Calculated properties

hexagonal La2YScO6 [P-6m2] by GGA-PBEsol => direction-averaged hole mass mh (harmonic mean) 1.533 m_e, shear modulus (VRH average) 36.72 GPa, Hill-averaged Young's modulus 99.17 GPa, single-crystal elastic constant C11 145.0 GPa, single-crystal elastic constant C12 95.73 GPa, single-crystal elastic constant C13 52.03 GPa
Cs3RbCu2AsP [Pm] by r2SCAN+D3(BJ) => direction-averaged hole mass mh (harmonic mean) 1.116 m_e
hexagonal lanthanum lutetium oxide (LaLuO3) [P-6m2] by TASK (remark: doubtful) => direction-averaged hole mass mh (harmonic mean) 1.857 m_e
InGa5BN7 [R3m] by GGA-PBEsol => direction-averaged hole mass mh (harmonic mean) 0.535 m_e
monoclinic Ga3TeSe2 [Cm] by LDA => direction-averaged hole mass mh (harmonic mean) 0.196 m_e
ZnGaAlSeTe3 [P1] by GGA-PBEsol => direction-averaged hole mass mh (harmonic mean) 0.259 m_e, shear modulus (VRH average) 21.61 GPa, Hill-averaged Young's modulus 53.93 GPa, Poisson's ratio (Hill) 0.248, polycrystalline longitudinal sound velocity 3.507 km/s
cubic Au3NbTe4 [P-43m] by LDA => direction-averaged hole mass mh (harmonic mean) 0.264 m_e, shear modulus (VRH average) 19.34 GPa, Hill-averaged Young's modulus 48.98 GPa, single-crystal elastic constant C11 65.71 GPa, single-crystal elastic constant C12 19.45 GPa
NaCaYF6 [P3] by WC (remark: doubtful) => direction-averaged hole mass mh (harmonic mean) 4.360 m_e
Al3PAsSb [Cm] by r²SCAN (remark: doubtful) => direction-averaged hole mass mh (harmonic mean) 0.405 m_e
In4Se5S [Cm] by HSE06+D3(BJ) => direction-averaged hole mass mh (harmonic mean) 0.543 m_e, largest normal-mode wavenumber at the simulation cell's Brillouin-zone center 304.9 cm^-1, mixing energy relative to In2S3 and In2Se3 in the Cm structure 3.991 meV/atom
RbKO [P42/mmc] by MS-B86bl => direction-averaged hole mass mh (harmonic mean) 3.666 m_e
cubic Fr2AgInCl6 [Fm-3m] by HLE16 (remark: doubtful) => direction-averaged hole mass mh (harmonic mean) 0.942 m_e
Sr6GeO8 [Fm-3m] by r²SCAN => direction-averaged hole mass mh (harmonic mean) 1.314 m_e
orthorhombic FrTlInCl3 [Cmmm] by GGA-PBEsol => direction-averaged hole mass mh (harmonic mean) 0.597 m_e, largest normal-mode wavenumber at the simulation cell's Brillouin-zone center 150.5 cm^-1
monoclinic Mg2CdZnTe4 [Cm] by GGA-PBEsol => direction-averaged hole mass mh (harmonic mean) 0.357 m_e, shear modulus (VRH average) 13.82 GPa, Hill-averaged Young's modulus 37.18 GPa, largest normal-mode wavenumber at the simulation cell's Brillouin-zone center 263.6 cm^-1, mixing energy relative to Cd3ZnTe4 and Mg3ZnTe4 in the Cm structure 1.130 meV/atom, Poisson's ratio (Hill) 0.345
Ba4Mg2Sb3As [Cm] by WC => direction-averaged hole mass mh (harmonic mean) 0.353 m_e